compound	symmetry	theory	remark	net magnetization [μB per atom]
Nb4 O7 Ra2	I4/mmm	DFT (r2SCAN)	-	0.00
Hf3 O24 P6 W2	R3	r2SCAN+U	-	0.00
antifluorite Na2O	-	r2SCAN+rVV10	-	0.00
Si2 Y3	R-3	DFT (r2SCAN)	-	0.00
Mg1 O16 Si2 Ti3 V2	C2/m	DFT (PBEsol)	-	0.00
Al1 Os4 Sc1 Ta1 Ti1	P4/mmm	DFT (r2SCAN)	-	0.00
Lu3C	P-3m1	r2SCAN+D4	the magnetic order is undecided	0.15
Ca2 O8 Se3	P-1	DFT (r2SCAN)	-	0.00
perovskite PrScO3	-	DFT (r2SCAN)	4f moments left out	0.00
Cd1 Te1	P6_422	r2SCAN+rVV10	-	0.00
Lu2S3	Fddd	DFT (r2SCAN)	-	0.00
Mn1 Ni2 Pt3	P-3m1	DFT (r2SCAN)	the magnetic order is undecided	0.00
Al2 Ge1 S1	I-42d	hybrid DFT (HSE06)	-	0.00
As7 In8 N1 S32	P-4	r2SCAN+rVV10	-	0.00
As8 Mo9 V1	P4/m	DFT (PBEsol)	-	0.00
Cs1 Hf3 S6 Sc1 Te2	P-3m1	r2SCAN+rVV10	-	0.00
Al1 Mg3 O16 V8	P-4m2	DFT (r2SCAN)	-	0.18
Nb4 Ni1 Tl2 W2	I4/mmm	DFT (r2SCAN)	-	0.00
antiferrodistortive SrTiO3	-	hybrid DFT (HSE06)	-	0.00
CoNi2Pd	P4/mmm	DFT (r2SCAN)	-	0.98
TlNi2S2	I4/mmm	DFT (r2SCAN)	-	0.00
Cl1 Ga1 Mg1 O1 S1	P-3m1	r2SCAN+rVV10	-	0.00
Ba3ThB24	Im-3m	DFT (r2SCAN)	-	0.00
F1 In2 N1 Sr6	I4/mmm	DFT (r2SCAN)	-	0.00